Co2Rh (C2/m) by LDA => net magnetic moment 1.03 μB/atom
V2WHfO8 (Cmmm), (001)-layered antiferromagnetic order by GGA-PBE => density 7.307 g/cm³, mean distance to the nearest neighbour 1.973 Å